Simulation summary

DFT-PBEsol predicts that a neutral Mg vacancy (site 3 of 3) in SrCa2Mg9 in R-3m (48-atom cell) has a mean density of states in a window of roughly ±0.4 eV centred on EF of 0.635 states/eV per atom.

DFT-HSE06 gives the Al₂LaSc (110) surface in #123 (12.5 Å film) a mean density of states in a window of roughly ±0.2 eV centred on EF of 0.480 states/eV per atom.